Calculated properties

Task: estimate the r2SCAN+rVV10 result for K2TlUTe4 (P2/m).
Answer: largest local spin moment inside an integration sphere 2.05 μB

Task: estimate the r²SCAN result for Ti5NbZn6 (Immm).
Answer: largest local spin moment inside an integration sphere 0.77 μB

Task: estimate the r²SCAN result for V₆GaSn (Pm3̄, no. 200).
Answer: largest local spin moment inside an integration sphere 1.34 μB

Task: estimate the r²SCAN result for Ti₄AsSe₅ (C2/m, no. 12).
Answer: largest local spin moment inside an integration sphere 0.21 μB

Task: estimate the r²SCAN result for CoIr₂ (P6̄2m, no. 189).
Answer: largest local spin moment inside an integration sphere 1.99 μB

Q: What does r2SCAN+U+rVV10 give for V₃SCl₇ (Cm, no. 8)?
A: The largest local spin moment inside an integration sphere is 1.71 μB.

Q: What does r²SCAN give for Lu₂Cu₂O₅ (Pna2₁, no. 33)?
A: The largest local spin moment inside an integration sphere is 0.64 μB, the average spin splitting within 1 eV below the valence band maximum is 0.004 eV, the mean spin-splitting energy over the first 1 eV of the unoccupied bands is 0.00 eV and the energy of the lowest competing magnetic order relative to the lowest altermagnetic order is 0.5 meV per magnetic atom.

Q: What does r2SCAN+U+rVV10 give for copper(II) hexafluoroantimonate (P1̄, no. 2)?
A: The largest local spin moment inside an integration sphere is 0.84 μB.